Calculated properties

Task: estimate the r2SCAN meta-GGA result for monoclinic Ca2Pd2InSn3 (Cm, monoclinic).
Answer: In-site bond length averaged over the 7 nearest neighbours 3.032 Å